Calculated properties

Mg4ZrN4 in P-1; r²SCAN; net spin moment 0.0 μB/atom
Sr8Zr7MoO24 in P-1; r2SCAN0; net spin moment 0.0 μB/atom
AuBe2 in Fd-3m, #227; r2SCAN+rVV10; net spin moment 0.0 μB/atom
Mg3Al9O15N in Pm, #6; r²SCAN; net spin moment 0.0 μB/atom
Sc3Ni2Al4 in P-6, #174; r²SCAN; net spin moment 0.0 μB/atom
Zn2InGaO5 in R3m, #160; r²SCAN; net spin moment 0.0 μB/atom
CaCo3Si2 in Imma, #74; r²SCAN; net spin moment 0.0 μB/atom
Sc3Mg3In2 in P4/mmm, #123; r²SCAN (remark: the magnetic order is undecided); net spin moment 0.1 μB/atom